With r2SCAN+rVV10, we obtain for tetragonal (P42/nmc) Hf0.75Zr0.25O2 with Ca on 6.25% of the cation sites and compensating vacancies on 3.12% of the O sites (stress-free, one quasi-random Hf23Zr7Ca2O62 cell) (remark: the tetragonal cell is distorted, and is tetragonal only on average) a mean Ca charge state from Bader partitioning, positive for electron loss of 1.60 e, a mean Hf charge state from Bader partitioning, positive for electron loss of 2.73 e, a mean Zr charge state from Bader partitioning, positive for electron loss of 2.69 e and a mean O charge state from Bader partitioning, positive for electron loss of -1.37 e.